First-principles data

Calculations on K interstitial at the (111) coherent twin boundary in Si in Fd-3m, no. 227 (in the q = +1 charge state) with PBEsol on rescaled r2SCAN geometries (VASP) (remark: not checked against measurements) yield a segregation energy at the lowest-energy site in the fault (negative = bound) of -1.479 eV.
With r2SCAN, we obtain for Mo substituting for Ru at the I1 intrinsic stacking fault on (0001) in Ru in P6_3/mmc, no. 194 (remark: not checked against measurements; the reference site may not be converged) a segregation energy at the site closest to the fault plane (negative = bound) of -0.032 eV.